Q: What does r2SCAN give for a (001)-oriented surface of N5 Sc4 Zr1 in Cmmm?
A: The surface formation energy is 1.44 J/m^2.

Task: estimate the r2SCAN result for Ag1 F6 V1 in R-3.
Answer: volumetric mass density 4.61 g/cm³, E<sub>compound</sub> − E<sub>competing</sub> phases 22 meV/atom and atomization energy per atom 4.12 eV/atom

Task: estimate the r2SCAN result for C1 In1 Ti1 V1 in P6<sub>3</sub>mc (remark: the magnetic order is undecided).
Answer: maximum local magnetic moment 0.44 μ_B, μ<sub>0M</sub> 0.00 T, absolute spin polarisation at the Fermi level 0.00 % and E(lowest non-FM order) − E(FM) -2 meV per magnetic atom

Task: estimate the r2SCAN result for Ac2 Al1 La2 N3 in I4mm.
Answer: volumetric mass density 7.53 g/cm³, E<sub>compound</sub> − E<sub>competing</sub> phases 48 meV/atom, atomization energy per atom 5.25 eV/atom and total DOS at the Fermi energy 0.37 per eV per atom

Task: estimate the r2SCAN, with faces that a learned potential relaxed and DFT didn't result for YAsTe in P4/nmm.
Answer: nanoparticle formation energy ΔE<sub>f</sub> at a size of 5 nm, using slab models relaxed only with a machine-learned interatomic potential -1.170 eV/atom

Q: What does r2SCAN give for a (110)-oriented surface of Al1 Ca2 Mg1 S8 Sc1 Si1 in P2<sub>1</sub>/m?
A: The surface formation energy is 0.71 J/m^2.

Q: What does PBEsol give for Au3 Cu1 Pa2 in Fmmm?
A: The net magnetic moment μ is 0.00 μ_B/atom.

Q: What does r2SCAN give for As2 In1 W17 in P4/mmm?
A: The volume is 17.1 Å³/atom.

Q: What does r2SCAN+rVV10 give for TlIn7P8 in F-43m?
A: The formation enthalpy is -0.28 eV/atom.

Q: What does r2SCAN give for As1 Ge16 Mg16 N31 in P1?
A: The formation enthalpy is -0.68 eV/atom.

Q: What does r2SCAN give for Cl15 Li31 Mn1 O8 Se1 in Pm?
A: The maximum local magnetic moment is 3.80 μ_B, the μ<sub>0M</sub> is 0.00 T and the E(lowest non-FM order) − E(FM) is -1 meV per magnetic atom.

Q: What does HSE06+D3 give for ordered BeGe<sub>0.5</sub>Si<sub>0.5</sub>P<sub>2</sub> in I-42m?
A: The net magnetic moment μ is 0.00 μ_B/atom.